According to DFT-r2SCAN, an In atom (bonded to 5 O; 3.87 Å from the defect) at an O vacancy (charge 0; the missing O was bonded to 3 In; nearest metals In at 1.8 Å, In at 2.3 Å, In at 2.3 Å, Ga at 3.6 Å and Zn at 3.6 Å) in InGaZnO₄ (amorphous, low density, 5.53 g/cm³) (remark: not checked against measurements; a learned potential made the glass; with the core hole its sign may differ) has an initial-state chemical shift of the In 1s binding energy from its mean in the defect-free film of 0.09 eV and an initial-state indium 1s core-electron binding energy minus that of the same atom without the defect of 0.06 eV.